{"compound": "face-centered tetragonal In(110) slab", "system": "14.6 Å thick", "measured": "In (I4/mmm): mean surface energy = 0.6 J/m²", "method": "DFT-LDA", "surface energy [J/m2]": 0.53}
{"compound": "Mo2WNb2(101) slab", "space_group": "I4/mmm, #139", "system": "12.6 Å thick", "method": "DFT (PBE)", "surface energy [J/m2]": 3.09}
{"compound": "CrB-type YbSi(001) slab", "system": "15.3 Å thick", "method": "DFT (PBEsol)", "surface energy [J/m2]": 1.00}
{"compound": "AgLi2Sb(100) slab", "space_group": "Cmcm, #63", "system": "8.1 Å thick", "method": "PET-OMat-S (machine-learned potential)", "surface energy [J/m2]": 0.36}
{"compound": "rock-salt HfN", "space_group": "Fm-3m", "system": "(001) surface, 11.3 Å film", "method": "DFT (PBE)", "surface energy [J/m2]": 1.49}
{"compound": "AlIn2NSb2(100) slab", "space_group": "I-4m2, #119", "system": "4.1 Å thick", "method": "DFT (PBEsol)", "surface energy [J/m2]": 0.40}
{"compound": "β-Sn(110) slab", "system": "8.4 Å thick", "measured": "Sn (I41/amd): mean surface energy = 0.673 J/m² (at melting point, in vacuum, zero creep)", "method": "PET-OMAD-S (machine-learned potential)", "surface energy [J/m2]": 0.62}
{"compound": "TiO2(B)", "space_group": "C2/m", "system": "(110) surface, 7.1 Å film", "measured": "TiO2 (rutile, P42/mnm): mean surface energy = 2.2 J/m² (surface enthalpy)", "method": "RPBE", "remark": "doubtful: it includes the strain energy of another functional's geometry", "surface energy [J/m2]": 0.38}
{"compound": "HfTiCu2Ge2", "space_group": "I4mm", "system": "(100) surface, 5.5 Å film", "method": "DFT (PBEsol)", "surface energy [J/m2]": 2.26}
{"compound": "TiRu2Nb(110) slab", "space_group": "Fm-3m, #225", "system": "8.7 Å thick", "method": "DFT (r2SCAN)", "remark": "doubtful: it includes the strain energy of another functional's geometry", "surface energy [J/m2]": 2.19}
{"compound": "Al6Ni3CoRu2(010) slab", "space_group": "Cmmm, #65", "system": "12.5 Å thick", "method": "SevenNet-l3i5 (machine-learned potential)", "surface energy [J/m2]": 1.66}
{"compound": "PdPtSi2(010) slab", "space_group": "Pmc2_1, #26", "system": "6.0 Å thick", "method": "DFT (PBEsol)", "surface energy [J/m2]": 2.19}
{"compound": "chalcopyrite CuGaSe2", "space_group": "I-42d", "system": "(110) surface, 11.9 Å film", "method": "DFT (PBEsol)", "surface energy [J/m2]": 0.43}
{"compound": "PtGe2(001) slab", "space_group": "Pnnm, #58", "system": "7.3 Å thick", "method": "PET-OMat-S (machine-learned potential)", "surface energy [J/m2]": 0.92}
{"compound": "MoSi2-type Au2Al(001) slab", "system": "4.4 Å thick", "method": "EAM (force field)", "surface energy [J/m2]": 1.39}
{"compound": "Co", "space_group": "Fm-3m", "system": "(111) surface, 6.1 Å film", "measured": "Co (Fm-3m): mean surface energy = 2.282 J/m² (high temperature, near melting point)", "method": "DFT (PBE)", "surface energy [J/m2]": 2.16}